{"formula": "Tl2CdGeO4", "sg": "I-4", "xc": "DFT (PBEsol)", "remark": "without LO-TO splitting", "highest Γ-point phonon frequency [cm-1]": 718}
{"formula": "C5H5BrClN", "sg": "Pca21", "case": "at 2 GPa", "xc": "r2SCAN+D3(BJ)", "remark": "without LO-TO splitting", "highest Γ-point phonon frequency [cm-1]": 3250}
{"formula": "A15 V3Ge", "sg": "Pm-3n", "xc": "DFT-LDA", "remark": "without LO-TO splitting", "highest Γ-point phonon frequency [cm-1]": 284}
{"formula": "CoLaGeN", "sg": "P4/nmm", "xc": "PET-OMat-S (machine-learned potential)", "remark": "without LO-TO splitting", "highest Γ-point phonon frequency [cm-1]": 568}